First-principles data

rhombohedral Mg₂Ga₃AlO₈ (space group R3m), -1.5% biaxial strain in the (0001) plane by DD-r2SCANH → computed smallest direct gap 6.777 eV
rhombohedral MgAlPSe (space group R3m) by HSE06 → computed smallest direct gap 3.375 eV, hole mass (harmonic mean over directions) 0.385 m_e
tetragonal NaHg₂GaTe₄ (space group I4̄2m), on the lattice of AgHg2GaTe4 by revM06 → computed smallest direct gap 2.446 eV
orthorhombic GeSi₅ (space group Imm2), at 2 GPa by HSE12s → computed smallest direct gap 1.581 eV
rhombohedral Li₂TlAsBr₆ (space group R3̄) by RS-DDH → computed smallest direct gap 3.826 eV
rhombohedral Mg₂CdZnO₄ (space group R3̄m), at 5 GPa by r2SCANh → computed smallest direct gap 3.402 eV
monoclinic Zn₆S₅Te (space group Cm), +1% uniaxial strain along [010] by HSE06 → computed smallest direct gap 1.878 eV, energy relative to the unstrained cell 0.582 meV/atom, uniaxial stress, positive in tension 0.869 GPa
Mg2TiO4 (space group P-3m1), +1.5% shear strain between [1-100] and [0001] by PBEsol → computed smallest direct gap 4.413 eV
orthorhombic Cs₂CdTe₂ (space group Ibam) by r²SCAN → computed smallest direct gap 2.467 eV
monoclinic Ga₂AlB₃N₂P₄ (space group Cm), +1.5% biaxial strain in the (001) plane by SCAN+rVV10 → computed smallest direct gap 0.431 eV
trigonal PbCdTe₂ (space group P3m1) by HISS → computed smallest direct gap 1.680 eV
monoclinic calcium metaantimonate (space group C2/m) by optB86b-vdW → computed smallest direct gap 1.739 eV
SrIn2P2 (space group P63/mmc) by GW (G₀W₀@r2SCAN) → computed smallest direct gap 1.028 eV
rhombohedral bismuth telluride, -3.6% uniaxial strain along [1-100], other dimensions held by HSE06+D3 → computed smallest direct gap 0.753 eV, energy relative to the unstrained cell 10.00 meV/atom, uniaxial stress, positive in tension -2.747 GPa; vs measured: unstrained Bi2Te3 (R-3m): smallest direct gap = 0.18 eV
cubic Rb₃TeH (space group Pm3̄m) by PBEsol → computed smallest direct gap 2.648 eV
tetragonal Al₃P₂As (space group P4̄m2), at 3 GPa by WC → computed smallest direct gap 1.255 eV